{"formula": "a free-standing (101) film of 12 cation layers cut from polar orthorhombic (Pca21) ZrO2", "case": "polar axis c, bare, faces named by its polarization as cut", "xc": "one-shot HSE06 on r²SCAN+rVV10 orbitals and geometries", "remark": "not checked against measurements; the film left that phase as it relaxed, and what it became depends on the search; the k-mesh can miss a band edge", "ionization potential E_vac − E_VBM at the positively polarized surface [eV]": 7.17, "IP (P⁻ surface) [eV]": 7.16, "depth of the conduction band minimum below the vacuum level of the positive polar face [eV]": 1.96, "EA of the negatively polarized surface [eV]": 1.96, "calculated VBM–CBM gap (counting any surface states) [eV]": 5.2}